First-principles data

[HISS] (110)-oriented CrRh surface (P4/mmm, tetragonal), 7.4 Å slab: total magnetic moment per atom = 1.93 μB/atom
[r2SCAN] FeAl2Cd4 (C2/m, monoclinic): total magnetic moment per atom = 0.26 μB/atom
[r2SCAN] (11-20)-oriented CsReCl6 surface (R-3, rhombohedral), 4.7 Å slab: total magnetic moment per atom = 0.25 μB/atom
[HSE06] WCo2Pt (I-4m2), (100) surface, 3.7 Å film: total magnetic moment per atom = 0.92 μB/atom
[HSE06] (010)-oriented PtNi3 surface (C2/m, monoclinic), 3.9 Å slab (remark: doubtful: the cells may be in different spin or electronic states, so their differences needn't come from the stated change): total magnetic moment per atom = 0.76 μB/atom
[r2SCAN] (101)-oriented Co5Si surface (P4/mmm, tetragonal), 9.9 Å slab: total magnetic moment per atom = 1.33 μB/atom
[HSE06] (100)-oriented FeIrPt6 surface (I4/mmm, tetragonal), 5.8 Å slab: total magnetic moment per atom = 0.71 μB/atom
[PBEsol] (11-20)-oriented BaFeO6I surface (P312, trigonal), 5.2 Å slab (remark: not the ground state): total magnetic moment per atom = 0.11 μB/atom